With r²SCAN, we obtain for SrMgAg2In2 (P-3m1) an intrinsic resistivity at 300 K of 16.6 micro-ohm cm.
With r²SCAN, we obtain for Au6In (P4/mmm, #123) an intrinsic resistivity at 300 K of 14.4 micro-ohm cm.
Calculations on Ag2LaInSi (I4mm, #107) with GGA-PBEsol yield an intrinsic resistivity at 300 K of 17.8 micro-ohm cm.
With r²SCAN, we obtain for D019 WIr3 an intrinsic resistivity at 300 K of 18.1 micro-ohm cm.